* Zr3RhAu2Al3 (P-62m): r2SCAN V_zz at the Zr nucleus -5.32 ×10²¹ V/m², η of the EFG at Zr 0.68, magnitude of the Zr quadrupole coupling constant 22.7 MHz, highest Zr NQR frequency 6.32 MHz, V_zz at the Rh nucleus -6.02 ×10²¹ V/m², η of the EFG at Rh 0.00
* K2Hf(PO4)2 (P-3, #147): HSE06 computed VBM–CBM gap 6.79 eV
* LaCu9Ag2 (R-3m, #166): r2SCAN mean Bader atomic volume of lanthanum 19.7 Å3, mean Bader atomic volume of copper 13.0 Å3, mean Bader atomic volume of silver 17.9 Å3
* SrAgCrF6 (P2_1/c, #14): r²SCAN+U V_zz at the Ag nucleus -6.13 ×10²¹ V/m², η of the EFG at Ag 0.72, V_zz at the Sr nucleus 5.30 ×10²¹ V/m², η of the EFG at Sr 0.34, magnitude of the Sr quadrupole coupling constant 39.1 MHz, highest Sr NQR frequency 6.45 MHz